Computed values

At the r2SCAN level, CoLiN in Pnma, orthorhombic shows a bulk modulus K of 68 GPa.

At the r2SCAN+rVV10 level, CsPrS2 in P63/mmc shows a bulk modulus K of 43 GPa.

At the r2SCAN level, MnFe3 in Pm-3m shows a bulk modulus K of 155 GPa.

According to r2SCAN, TaMo7 in Immm has a bulk modulus K of 265 GPa.

At the r2SCAN level, BaNb2O6Ti2 in P4/mmm, tetragonal shows a bulk modulus K of 195 GPa.

At the r2SCAN level, As3Hf2Si in P-4m2, tetragonal shows a bulk modulus K of 124 GPa.

According to r2SCAN, Li5NbO5 in C2/m has a bulk modulus K of 108 GPa.

At the r2SCAN+U level, lanthanum iron borate in R32, rhombohedral shows a bulk modulus K of 174 GPa.

According to r2SCAN, Ge2Mn6SmSn4 in P6/mmm, hexagonal has a bulk modulus K of 66 GPa.

At the r2SCAN level, matlockite (lead chlorofluoride) shows a bulk modulus K of 54 GPa.

At the r2SCAN+rVV10 level, CuEr3GeS7 in P63, hexagonal shows a bulk modulus K of 73 GPa.

At the r2SCAN level, Sr2Ni10H in Cmmm shows a bulk modulus K of 126 GPa.

At the r2SCAN+rVV10 level, Ba3O9Sc4 in R-3m, rhombohedral shows a bulk modulus K of 135 GPa.

At the r2SCAN+rVV10 level, TeF6 in Pnma shows a bulk modulus K of 14 GPa.

At the r2SCAN level, Rb2STe in Pnma, orthorhombic shows a bulk modulus K of 15 GPa.

At the r2SCAN+U level, FeLi2O12ScSi4 in C2, monoclinic shows a bulk modulus K of 114 GPa.